Calculated properties

Crystal & Symmetry & Method & Volume [Å³/atom] \\
\hline
Cd$_{4}$SeTe$_{3}$ & R3m, rhombohedral & Stillinger-Weber (force field) & 32 \\
Hg$_{3}$S$_{2}$Se & P3m1, trigonal & LDA & 26 \\
Cd$_{3}$SSe$_{2}$ & Cm, monoclinic & SevenNet-0 (machine-learned potential) & 29 \\
MoNbSSe$_{3}$ & P3m1, trigonal & rev-vdW-DF2 & 21 \\
Ge$_{3}$Sn$_{8}$C$_{3}$ & Cm, monoclinic & PBE+D3(BJ) & 24 \\
CaMg2AsBi & P3m1 & r2SCAN & 27 \\
Sc$_{3}$InZn$_{2}$O$_{8}$ & R-3m, rhombohedral & r2SCAN & 12 \\
Sc$_{2}$BN$_{3}$ & I4/mmm, tetragonal & PET-MAD-S 1.6 (machine-learned potential) & 11 \\